First-principles data

An In atom (bonded to 5 O; 3.46 Å from the defect) at an O vacancy holding one H (charge +1; as H on metal; the missing O was bonded to 2 In and 2 Zn; nearest metals Zn at 1.7 Å, Zn at 2.0 Å, In at 2.1 Å, In at 3.0 Å and In at 3.5 Å) in a-InGaZnO$_4$ (cooling rate 270 K/ps) was studied in HSE06 on r2SCAN geometries (remark: such values missed their lab check, which had only other elements; a learned potential made the glass), where its quadrupole coupling C_Q of ¹¹⁵In equals -236 MHz.